Computed values

With vdW-DF-cx, we obtain for hexagonal NiSe in P63/mmc (-1% biaxial strain in the (11-20) plane) a N(E) within ~0.2 eV of E_F of 0.682 states/eV per atom, a strain energy E_s of 1.575 meV per atom and a mean in-plane stress σ_∥ (positive = tensile) of -1.623 GPa.

Calculations on Ba₂TiRuO₆ in #123 (at 6 GPa) with GGA-PBE (remark: doubtful) yield a largest local magnetic moment (spin contribution) of 0.421 Bohr magnetons.

Calculations on Ir₄Ga₃Si in #229 with GGA-PBE yield a formation energy from the elements of -0.34 eV atom⁻¹.

Calculations on TaNbRu2Co2 in Imm2 with r²SCAN yield a N(E) within ~0.2 eV of E_F of 1.276 states/eV per atom.